First-principles data

compound & symmetry & case & functional & remark & result \\
\hline
Pt3Al & I4/mcm & Cu substituting for Al, 1 in 8 & OFR2 & doubtful: it includes the strain energy of another functional's geometry & substitution energy 2.73 eV \\
Y3Sn2Ge2 & Cmcm & - & PET-MAD-S 1.6 (machine-learned potential) & - & transverse speed of sound in a polycrystal 2.510 km/s; elastic Debye temperature 284.5 K \\
orthorhombic In$_{7}$NP$_{6}$ & Imm2 & neutral v$_{In}$ (site 4 of 4), 28-atom cell, from the pure elements & PET-OMat-S (machine-learned potential) & - & formation energy 3.77 eV \\
orthorhombic YGe$_{3}$ & Cmcm & (110) face, 11.8 Å film & DFT-PBEsol & - & work function 3.14 eV \\
hexagonal URuGa & P$\bar{6}$2m & (10$\bar{1}$0) face, 17.4 Å film & DFT-PBEsol & - & surface energy 1.87 J/m2 \\
monoclinic Ag$_{5}$Zn$_{2}$Ga$_{4}$ & C2/m & (100) face, 9.2 Å film & DFT-HSE06 & - & computed band gap 0.00 eV \\
Ga2AlP2Sb & Cm & (010) surface, 4.0 Å film & N12-SX & - & electron affinity 3.27 eV \\
monoclinic KTlI$_{2}$ & C2/m & - & TPSS & - & electron effective mass 0.44 m_e \\
rhombohedral BaZrP$_{2}$ & R$\bar{3}$m & (11$\bar{2}$0) face, 9.8 Å film & optB86b-vdW & doubtful: it includes the strain energy of another functional's geometry & surface energy 1.06 J/m2 \\
tetragonal YScN$_{2}$ & I4$_{1}$/amd & (110) face, 16.6 Å film & PET-OMAD-S+D3(BJ) (machine-learned potential) & - & surface energy 2.95 J/m2 \\
Sr2SiO4 & Fddd & - & DFT-PBEsol & - & bulk modulus 91 GPa \\
tetragonal LaPtAlSi$_{2}$ & I4mm & (100) face, 13.0 Å film & HISS & doubtful: it includes the strain energy of another functional's geometry & surface energy 1.10 J/m2 \\
rhombohedral Rh$_{3}$S$_{8}$ & R$\bar{3}$ & - & PET-MAD-S 1.6 (machine-learned potential) & - & bulk modulus 96 GPa \\
K2CuO2 & I4/mmm & (100) surface, 7.7 Å film & SevenNet-0 (machine-learned potential) & - & surface energy 0.37 J/m2 \\
monoclinic PbCdSn$_{2}$S$_{4}$ & Pm & - & r²SCAN+rVV10 & - & computed smallest direct gap 0.397 eV \\
trigonal Rh$_{2}$Au$_{3}$Zn$_{4}$ & P$\bar{3}$m1 & (10$\bar{1}$0) face, 11.1 Å film & DFT-r2SCAN & - & density of states within about 0.2 eV of the Fermi level 0.369 states/eV per atom \\
TiPt4 & Imma & (001) surface, 14.0 Å film & DFT-r2SCAN & - & surface energy 1.94 J/m2 \\
Nb3VAu2 & Amm2 & - & DFT-r2SCAN & - & mean distance from V to its 12 nearest neighbours 2.886 Å \\
TaW$_{2}$S$_{4}$Se$_{2}$ & - & Sb$_{Ta}$ in a sheet, 1 in 5 & DFT-r2SCAN & doubtful & work function 5.27 eV \\
hexagonal La$_{2}$NiCuGe$_{2}$ & P$\bar{6}$m2 & (11$\bar{2}$0) face, 4.2 Å film & SevenNet-l3i5 (machine-learned potential) & - & surface energy 1.13 J/m2 \\
triclinic Y$_{2}$Sc$_{2}$Ag$_{7}$Hg & P1 & - & PET-OMat-S (machine-learned potential) & - & formation energy -0.33 eV/atom \\
orthorhombic ZrIrGa$_{2}$ & Cmcm & - & r²SCAN+rVV10 & - & formation energy -0.78 eV/atom \\
Ta2W3S10 & P1 & Se substituting for S (site 10 of 10), 1 in 20 & r²SCAN+D3(BJ) & - & density of states within about 0.4 eV of the Fermi level 0.303 states/eV per atom \\
cubic V$_{2}$MoMn & Fm$\bar{3}$m & (110) face, 10.4 Å film & DFT-HSE06 & - & work function 4.68 eV \\